DFT results

- methylated amorphous SiO2 (a model of SiOCH), with 2.8 Si-CH3 and 1.4 OH per nm², bis(acetylacetonato)dicarbonylruthenium adsorbed on a full inhibitor layer of bis(dimethylamino)dimethylsilane (bound by SiMe2(NMe2)2 + H* → SiC4H12N* + C2H7N; 0.7 per nm²), 1.45 nm² cell, gas at 10 Pa: transition-state theory on HSE06-D3(BJ)//r2SCAN+rVV10 (remark: not checked against measurements; one patch of a glass that a learned potential made; the slab may have a lower form; with estimated vibrations) lg θ_eq for molecular adsorption at 250 °C, with no reactions considered -7.0